First-principles data

Crystal, Case, Functional, Density of states within about 0.2 eV of the Fermi energy [states/eV per atom]
LaPd4In2, "(101)-cut slab, about 9 Å thick, orientation given in the ordered crystal's axes, with cadmium in place of the outermost indium", hybrid DFT (HSE06), 0.460